Calculations on Ti2PtBe2 (P4/mbm) (partner: Cu(111)) with r2SCAN+rVV10 yield a work of adhesion to Cu(111) (r2SCAN+rVV10) of 3.55 J/m².